{"formula": "gas-phase reaction Ge(NEtMe)4 + HF → GeF(NEtMe)3 + HNEtMe", "xc": "r2SCAN-D4//PBE0-D3(BJ)", "remark": "not checked against measurements", "reaction enthalpy at 298 K [kJ/mol]": -65.0}